the gas-phase dissociative ionization e⁻ + ZrHCl → ZrCl⁺ + H + 2 e⁻
functional: B2GP-PLYP-D3(BJ)//ωB97X-D3(BJ)
remark: not checked against measurements
thermochemical reaction threshold ΔE(0 K): 9.54 eV

aqueous cleavage of the Si-Si bond of SiF-Si at a corner of a ten-atom cage cut from silicon and capped with H, as on a (111) face (a cluster model of silicon) by F⁻, 3 further explicit waters, etchant at 1 mol/L, an alternative to the lowest path found, associative path
functional: ωB97M-V/SMD//B3LYP-D4
remark: this method missed its lab check
Gibbs energy of activation at 25 °C taken as the largest increase from the reactants or any preceding minimum: 72.6 kJ mol⁻¹

individual Pt atom on a free-standing 1H-MoSe$_2$ membrane with a defect cut from its upper face by removing one Mo and three Se atoms bonded to it
functional: rev-vdW-DF2 on r2SCAN+rVV10 geometries
remark: the same calculation in r2SCAN+rVV10 missed its lab check
binding energy at the most stable site, relative to the free atom (positive = bound): 6.47 eV
energy of the most strongly bound site measured from the adatom state on the pristine sheet: -3.52 eV

a-InGaZnO$_4$ at a low density of 5.53 g/cm³, O atom (bonded to 1 In, 1 Ga and 1 Zn; 2.91 Å from the defect) at an O vacancy (charge 0; the missing O was bonded to 2 Ga and 2 Zn; nearest metals Ga at 1.2 Å, Zn at 1.8 Å, Zn at 1.9 Å, Ga at 2.6 Å and Ga at 2.9 Å)
functional: r²SCAN
remark: not checked against measurements; a learned potential made the glass; with the core hole its sign may differ
ΔE$_B$(O 1s, initial state) with respect to the pristine-film O average: -0.64 eV
initial-state O 1s core-level binding energy shift relative to the same atom in the defect-free structure: 0.16 eV

H diffusion along the coincidence interface of Rh(111) with N-terminated TiN(111), matched at 16:13 surface cells, rotated by 13.9°, TiN strained by -0.4% and -0.4%
functional: RPBE
remark: the same calculation in r2SCAN missed its lab check; an idealized interface
substitutional hydrogen energy relative to the most stable hydrogen state there: 0.00 eV
energy of interstitial H above the most favourable H configuration there: 0.02 eV

clean Ru(0001) surface, surface Ru atom (bonded to 9 Ru, and to Cl and Mo of the adsorbate; 0.1 Å above the adsorbate-free surface's top heavy atom; one of 2 alike) beside the adsorbed product of the step MoCl3* → MoCl2* + Cl* (earlier: MoCl5 dissociates at its bond to Cl, then the fragment gives Cl to the face), coverage 0.99 per nm²
functional: RPBE ΔSCF on r2SCAN+rVV10 geometries
remark: its lab check passed, but had no case like this; the product may have lower forms
Ru 3d5/2 core-electron binding energy (CEBE) from E$_F$ on a scale anchored to one measured line: 279.70 eV
XPS chemical shift of Ru 3d5/2 from the substrate component: -0.30 eV

amorphous SiO2 with 4.1 OH per nm², reaction [CH3O3S]* + Mo(CO)6 → [CH3O3S]Mo(CO)5* + CO at a full inhibitor layer of methanesulfonic acid (bound by MeSO3H + OH* → CH3SO3* + H2O; 3.4 per nm²), less one molecule per cell,, 1.45 nm² cell
functional: HSE06-D3(BJ)//r2SCAN+rVV10
remark: not checked against measurements; one patch of a glass that a learned potential made; the slab has a lower form
energy of the transition state with respect to the separated reactants: 0.68 eV
surface reaction barrier starting from the adsorbed state: 1.64 eV
ΔE$_r$ for forming the adsorbed products from the non-interacting reactants: 0.30 eV
reaction energy to the fully separated products, referenced to the separated reactants: 0.50 eV

diamond cubic Si in Fd-3m, In on Si's site next to a vacancy of Si, charge -1, spin 1, about D3d symmetry, nucleus: Si with 3 Si at 2.35 to 2.39 Å and 1 In at 2.83 Å, with the most spin, mean of 6 alike
functional: HSE
atomic spin population (Voronoi partitioning): 0.200 electrons
PAW-sphere s spin population of the atom: 0.022 electrons
p-orbital spin population in the atom's PAW sphere: 0.073 electrons